DFT results

With r²SCAN, we obtain for ordered Sn0.5Ge0.5Se0.5Te0.5 (R3m) ((0001) biaxial strain, ε = -1.5%) a calculated E_g (direct) of 0.564 eV.
With PBEsol, we obtain for Cu2AgI4 (P-42m) a lowest zone-center optical phonon frequency (negative if imaginary) of 44.08 cm^-1.
With r²SCAN, we obtain for LiHfPtIn (F-43m) an enthalpy of formation of -0.8 eV atom⁻¹.
With GW (G₀W₀@PBE), we obtain for beta-sodium disulfide (P63/mmc) ((0001) biaxial strain, ε = +3%) a calculated E_g (direct) of 3.086 eV.
With r²SCAN, we obtain for InCd2PN4 (Pmn21) a calculated density of 6.608 g/cm3, an avg. NN distance r_NN of 1.860 Å, an a-axis lattice constant of 6.474 Å, a b-axis lattice constant of 6.011 Å, a c-axis length of 5.510 Å and an average bond length from Cd to its 4 closest atoms of 2.249 Å.
With r2SCAN+D3(BJ), we obtain for Zn5MgSe6 (Cm) an enthalpy of formation of -0.9 eV atom⁻¹.
Calculations on zinc-blende CdSe (F-43m) (+3% biaxial strain in the (111) plane) with PBEsol yield a total energy per atom referenced to zero strain of 12.66 meV atom⁻¹ and an average in-plane stress (σ_xx + σ_yy)/2 (tensile > 0) of 2.438 GPa.
With r²SCAN, we obtain for IrLa2Ca (R3m) a cell volume per atom of 38 Å3/atom.
Calculations on Ag2SeI4 (I4/m) with HSE06 yield a calculated energy gap of 2.4 eV.
Calculations on In2Ga4PBi5 (P3m1) with SevenNet-l3i5+D3(BJ) (machine-learned potential) yield a B_0 of 42 GPa.
With HSE06, we obtain for MnLiCsTe2 (I-4m2) ((001) biaxial strain, ε = +1.6%) (remark: not the ground state; without LO-TO splitting) a highest Γ-point phonon frequency of 295 cm^-1.
With PBEsol, we obtain for InBaP (P3m1) (remark: doubtful: two programs disagree under PBEsol) a conduction-band effective mass of 1.26 m0.
With HSE06, we obtain for Sn2ScY (Pm) a calculated energy gap of 0.0 eV.
With r²SCAN, we obtain for ordered Ta3Te0.5S1.5 (Amm2) a calculated energy gap of 0.0 eV.
With r²SCAN, we obtain for GaBP2 (P-4m2) (+1.6% [100] uniaxial strain) a calculated energy gap of 0.7 eV.
With PBEsol, we obtain for TlLiC (F-43m) a lowest zone-center optical phonon frequency (negative if imaginary) of 319.3 cm^-1.
With PBEsol, we obtain for ordered Mg0.25Cd0.5Hg0.25S (I-42m) an enthalpy of formation of -0.7 eV atom⁻¹.
With TASK, we obtain for chalcopyrite CuBSe2 (-4.5% [001] uniaxial strain) a calculated energy gap of 1.8 eV.
With LDA, we obtain for Al3Cu2Y (P6/mmm) (strained +4.5% in shear between [0001] and [11-20]) a lowest zone-center optical phonon frequency (negative if imaginary) of 129.1 cm^-1.
Calculations on Sr4CdSnP2As2 (Pm) with r²SCAN (remark: doubtful) yield a hole effective mass m_h* harmonically averaged over directions of 0.342 m0.
Calculations on InB3N2As2 (P3m1) with PBEsol (remark: without LO-TO splitting) yield a highest Γ-point phonon frequency of 958 cm^-1.
Calculations on VMoTe4 (P-6m2) (-3% [1-100] uniaxial strain) with r2SCAN+rVV10 yield a cell volume per atom of 26 Å3/atom.
Calculations on GaCo2Nb2Sb (I-42d) with PBEsol yield a B_0 of 180 GPa.
With PBEsol, we obtain for Be2KBO3F2 (R32) (-2.25% biaxial strain parallel to (10-10), zero out-of-plane strain) (remark: without LO-TO splitting) a highest Γ-point phonon frequency of 1339 cm^-1.